| crystal | symmetry | experiment | functional | shear elastic modulus [GPa] | Young's modulus of elasticity [GPa] |
|---|---|---|---|---|---|
| cubic Fe₂₂GaB₆ | F4̄3m | - | r2SCAN meta-GGA | 83 | 216 |
| rhombohedral Sc₆CrO₁₂ | R3̄ | - | r2SCAN meta-GGA | 50 | 136 |
| orthorhombic BaSc₃₅As₂₅S₁₀ | Pmmm | - | r2SCAN meta-GGA | 59 | 146 |
| trigonal Lu₂MgHfTe₆ | P3̄1m | - | r2SCAN+rVV10 | 21 | 53 |
| orthorhombic K₂BaGaTaN₄ | Pnna | - | DFT (PBEsol) | 24 | 62 |
| Li7Sr8Mg3Ga8Al14N31 | P1 | - | r2SCAN meta-GGA | 82 | 202 |
| hexagonal Mn₂Ni₃Si | P6₃/mmc | - | r2SCAN meta-GGA | 104 | 258 |
| NbO | Pm-3m | - | r2SCAN meta-GGA | 159 | 395 |
| perovskite LaRhO₃ | - | - | r2SCAN meta-GGA | 63 | 171 |
| orthorhombic CoNiGeAs | Pmn2₁ | - | r2SCAN meta-GGA | 77 | 198 |
| BeAl2O4 | Fd-3m | BeAl2O4 (chrysoberyl, Pnma): shear modulus = 160 GPa (single crystal, 298 K, isotropic average); BeAl2O4 (chrysoberyl, Pnma): Young's modulus = 470 GPa (single crystal, approximate value) | DFT (PBEsol) | 156 | 377 |
| Li2InGaSi2Te2Se6 | P1 | - | r2SCAN+rVV10 | 14 | 35 |
| monoclinic WSeS | C2/m | - | r2SCAN+rVV10 | 39 | 95 |
| orthorhombic Cr₁₁FeSi₂₄ | C222 | - | r2SCAN meta-GGA | 166 | 394 |
| tetragonal ScTe | P4/nmm | - | r2SCAN+rVV10 | 34 | 87 |
| tetragonal Li₃AlSb₂ | I4̄2d | - | r2SCAN meta-GGA | 27 | 65 |